ordered Mg₀.₅Cd₀.₅Se (Cm) by PBEsol → theoretical VBM–CBM gap 1.4 eV